Computed values

With r2SCAN, we obtain for the neutral vanadium vacancy in Y-V-Al compound YV₂Al₂₀ [Fd3̄m] (in the vanadium-rich limit) a formation energy of 1.96 eV. With HSE06, we obtain for the SnCd₂SiP₄(110) surface [I4̄] (CdSiP₂-terminated, with P beneath, from the bulk band edges) an electron affinity of 3.91 eV. Calculations on a pair made of cadmium on the gallium site and germanium on the gallium site in GaN (gallium nitride) with HSE06 yield a binding energy (positive if they attract) (Cd_Ga(0) + Ge_Ga(+1) → Cd_Ga–Ge_Ga(+1)) of 0.16 eV and a binding energy (positive if they attract) (Cd_Ga(-1) + Ge_Ga(+1) → Cd_Ga–Ge_Ga(0)) of 0.53 eV. Calculations on ruthenium on the hafnium site in o-hafnia [Pca2₁] with r2SCAN with HSE06 band edges yield a unpaired electrons (charge -2) of 0.00 and a unpaired electrons (charge -4) of 0.00. Calculations on a (101) slab of hafnium nickel ruthenium antimonide (Hf₂NiRuSb₂) [I4̄2d] (Ni-terminated, with HfSb and Ni beneath, from the bulk band edges) with HSE06 yield an electron affinity of 3.23 eV. With r2SCAN, we obtain for a (001) slab of Ru-In compound RuIn₃ [P4₂/mnm] (terminated by a half layer of In, with In beneath and, on the other side, terminated by a half layer of In, with RuIn beneath) a mean surface energy of 1.32 J/m² and a mean tensile surface stress averaged over directions of 0.7 N/m. Calculations on Sb migration by the vacancy mechanism in AlAs [F-43m] (zinc-blende, on As's site, paired with a vacancy of As, charge +1) with r2SCAN (remark: The lowest form's or the saddle's largest moves, in the smaller cell and then in HSE06, add up to over 0.8 Å, so HSE06's value is less sure) yield a migration barrier (in all three dimensions) of 2.91 eV and a top of the highest hop in which the guest moves of 2.25 eV. With r2SCAN+rVV10, we obtain for a small hole polaron in GeP₂ (germanium diphosphide) [Pbam] (remark: no self-trapped carrier was found) a trapping energy of 0.00 eV. With r2SCAN, we obtain for the (10-12) surface of CaAuAs [P63/mmc] (ending in AuAs over 2 Ca) a work function of 3.67 eV. With HSE06, we obtain for a (110) slab of ZnInGaO₄ (indium gallium zinc oxide) [Cmcm] (ZnGa-terminated, with O beneath, from the bulk band edges) an ionization potential of 7.27 eV. Calculations on a pair made of magnesium on the boron site and sulfur on the nitrogen site in BN (boron nitride) [F4̄3m] with PBE0 yield a transition level above valence band (+1/0) of 0.63 eV. With r2SCAN+rVV10, we obtain for Zr₂PS₂ [R3̄m] an exfoliation energy of 20.8 meV/Å², an exfoliation energy of 49 meV/atom, a layer states at Fermi level of 0.33 per eV per atom, a layer work function of 5.58 eV and a layer thickness between outermost nuclei of 6.02 Å.